DD-PBE0 on HSE06 geometries gives a $\mathrm{Ti_{C}}$ center in diamond (C) (charge +1, spin 1/2, about C1 symmetry, nucleus: C with 3 C at 1.46 to 1.53 Å and 1 Ti at 1.81 Å, 1.81 Å from the atom with the most spin, the lower in isotropic coupling's size of 2 such) an isotropic ¹³C hyperfine coupling constant of 14.4 MHz, a ¹³C anisotropic hyperfine parameter b (A∥ = a + 2b) of 18.2 MHz and a spin-up minus spin-down electron count in the atom's Voronoi cell of 0.139 electrons.
PBEsol on HSE06 geometries predicts that Mg on Si's site next to Sc on Si's site in 4H-SiC in P63mc (4H polytype, charge -1, spin 1, on the hexagonal site of Si and the quasi-cubic site of Si, about C1 symmetry, nucleus: C with 3 Si at 1.85 to 1.86 Å and 1 Mg at 2.14 Å, 3.3 Å from the atom with the most spin) (remark: the ground state is unsure) has an isotropic ¹³C hyperfine coupling constant of 12.7 MHz, a ¹³C anisotropic hyperfine parameter b (A∥ = a + 2b) of 17.2 MHz and a spin-up minus spin-down electron count in the atom's Voronoi cell of 0.366 electrons.